Calculated properties

## gas-phase reaction SbH2(OMe) → SbH2 + OMe
r2SCAN-D4//PBE0-D3(BJ) results
remark: not checked against measurements
bond dissociation enthalpy, ΔH_298: 247.3 kJ mol⁻¹

## gas-phase reaction SnMe3(NMe2) → SnMe3 + NMe2
ωB97M-V//PBE0-D3(BJ) results
remark: not checked against measurements
bond dissociation enthalpy, ΔH_298: 264.8 kJ mol⁻¹
Gibbs energy change on reaction at 298 K and 1 bar: 211 kJ mol⁻¹
Gibbs energy change on reaction at 500 K and 1 bar: 174 kJ mol⁻¹
Gibbs energy change on reaction at 700 K and 1 bar: 137 kJ mol⁻¹

## gas-phase reaction SnCl4(NHMe2) → SnCl4 + HNMe2
CCSD(T)//PBE0-D3(BJ) results
remark: not checked against measurements
bond dissociation enthalpy, ΔH_298: 82.3 kJ mol⁻¹

## gas-phase reaction B(iBu)Cl2 → BCl2 + iBu
r2SCAN-D4//PBE0-D3(BJ) results
remark: not checked against measurements
bond dissociation enthalpy, ΔH_298: 395.9 kJ mol⁻¹

## the gas-phase reaction TeH(NHtBu) → TeH + NHtBu
CCSD(T)//PBE0-D3(BJ) results
remark: not checked against measurements; spin-orbit coupling is treated only roughly
bond dissociation enthalpy, ΔH_298: 196.1 kJ mol⁻¹

## gas-phase reaction GeHI3 → GeI3 + H
ωB97M-V//PBE0-D3(BJ) results
bond dissociation enthalpy, ΔH_298: 291.7 kJ mol⁻¹
Gibbs energy change on reaction at 298 K and 1 bar: 256 kJ mol⁻¹
Gibbs energy change on reaction at 500 K and 1 bar: 231 kJ mol⁻¹
Gibbs energy change on reaction at 700 K and 1 bar: 206 kJ mol⁻¹

## gas-phase reaction BiF → Bi + F
r2SCAN-D4//PBE0-D3(BJ) results
remark: not checked against measurements; spin-orbit coupling is treated only roughly
bond dissociation enthalpy, ΔH_298: 383.7 kJ mol⁻¹

## the gas-phase reaction ZnMe2(NCMe) → ZnMe2 + MeCN, NCMe: acetonitrile
PBE0-D3(BJ) results
remark: not checked against measurements; a ligand is only loosely held
bond dissociation enthalpy, ΔH_298: 13.1 kJ mol⁻¹
ΔrS(298 K, 1 bar): 99 J/(mol K)

## gas-phase reaction Ti(MeCp)H3 → Ti(MeCp)H2 + H
r2SCAN-D4//PBE0-D3(BJ) results
remark: not checked against measurements
bond dissociation enthalpy, ΔH_298: 249.7 kJ mol⁻¹

## gas-phase reaction TiCl3(OCH2CF3) → TiCl3 + OCH2CF3
ωB97M(2)//PBE0-D3(BJ) results
remark: not checked against measurements
bond dissociation enthalpy, ΔH_298: 396.2 kJ mol⁻¹

## the gas-phase reaction GeCl2(NCMe) → GeCl2 + MeCN, NCMe: acetonitrile
ωB97M(2)//PBE0-D3(BJ) results
remark: not checked against measurements
bond dissociation enthalpy, ΔH_298: 42.6 kJ mol⁻¹

## gas-phase reaction BCl2(NSi2H6) → BCl2 + NSi2H6, NSi2H6: disilylamido
ωB97M(2)//PBE0-D3(BJ) results
remark: not checked against measurements
bond dissociation enthalpy, ΔH_298: 577.8 kJ mol⁻¹

## gas-phase reaction TiF4 → TiF3 + F
PBE0-D3(BJ) results
bond dissociation enthalpy, ΔH_298: 543.2 kJ mol⁻¹
ΔrS(298 K, 1 bar): 153 J/(mol K)

## gas-phase reaction TaMe2 → TaMe + Me
ωB97M(2)//PBE0-D3(BJ) results
remark: a ground state's spin is unsure
bond dissociation enthalpy, ΔH_298: 306.6 kJ mol⁻¹

## gas-phase reaction VI4 → VI3 + I
ωB97M-V//PBE0-D3(BJ) results
remark: unsure, as CCSD(T) disagrees
bond dissociation enthalpy, ΔH_298: 129.0 kJ mol⁻¹
Gibbs energy change on reaction at 298 K and 1 bar: 85 kJ mol⁻¹
Gibbs energy change on reaction at 500 K and 1 bar: 53 kJ mol⁻¹
Gibbs energy change on reaction at 700 K and 1 bar: 22 kJ mol⁻¹

## the gas-phase reaction Y(iBu)3 → Y(iBu)2 + iBu
ωB97M(2)//PBE0-D3(BJ) results
remark: not checked against measurements
bond dissociation enthalpy, ΔH_298: 291.9 kJ mol⁻¹

## the gas-phase reaction Ga(Me-amd) → Ga + Me-amd, Me-amd: N,N'-dimethylacetamidinato
r2SCAN-D4//PBE0-D3(BJ) results
remark: not checked against measurements
bond dissociation enthalpy, ΔH_298: 341.3 kJ mol⁻¹

## the gas-phase reaction Sn(OMe)4 → Sn(OMe)3 + OMe
PBE0-D3(BJ) results
remark: not checked against measurements
bond dissociation enthalpy, ΔH_298: 276.5 kJ mol⁻¹
ΔrS(298 K, 1 bar): 173 J/(mol K)

## gas-phase reaction Pd(dmap)2 → Pd(dmap) + dmap, dmap: 1-dimethylamino-2-propoxo
ωB97M-V//PBE0-D3(BJ) results
remark: not checked against measurements; unsure, as CCSD(T) disagrees
bond dissociation enthalpy, ΔH_298: 394.8 kJ mol⁻¹
Gibbs energy change on reaction at 298 K and 1 bar: 320 kJ mol⁻¹
Gibbs energy change on reaction at 500 K and 1 bar: 268 kJ mol⁻¹
Gibbs energy change on reaction at 700 K and 1 bar: 217 kJ mol⁻¹

## the gas-phase reaction AlBr3(py) → AlBr3 + pyridine, py: pyridine
ωB97M(2)//PBE0-D3(BJ) results
remark: this method missed its lab check
bond dissociation enthalpy, ΔH_298: 167.8 kJ mol⁻¹

## gas-phase reaction SbCl3(py) → SbCl3 + pyridine, py: pyridine
r2SCAN-D4//PBE0-D3(BJ) results
remark: not checked against measurements
bond dissociation enthalpy, ΔH_298: 48.8 kJ mol⁻¹

## gas-phase reaction ZnCl2(NCMe) → ZnCl2 + MeCN, NCMe: acetonitrile
PBE0-D3(BJ) results
remark: not checked against measurements
bond dissociation enthalpy, ΔH_298: 57.6 kJ mol⁻¹
ΔrS(298 K, 1 bar): 91 J/(mol K)

## gas-phase reaction SbMe2(SMe) → SbMe2 + SMe
ωB97M(2)//PBE0-D3(BJ) results
remark: not checked against measurements
bond dissociation enthalpy, ΔH_298: 251.7 kJ mol⁻¹

## gas-phase reaction AlMe2(OMe) → AlMe(OMe) + Me
r2SCAN-D4//PBE0-D3(BJ) results
remark: not checked against measurements
bond dissociation enthalpy, ΔH_298: 319.2 kJ mol⁻¹